DFT results

WO₃ in #221 by MS-B86bl => computed minimum direct band gap 1.744 eV; vs observed: WO3 (P21/c): smallest direct gap 3.5 eV (direct optical gap, photoelectrochemical)
CaBaAsH in #186, on the lattice of BaCaPH by PBEsol+D3 => computed minimum direct band gap 1.762 eV
Ti₂ZrBa₃O₉ in #65, at 6 GPa by evGW@r2SCAN => computed minimum direct band gap 4.521 eV
Zr4Pd4In2BiSb in I-4, +1.5% biaxial strain in the (001) plane by GGA-PBEsol => computed minimum direct band gap 0.368 eV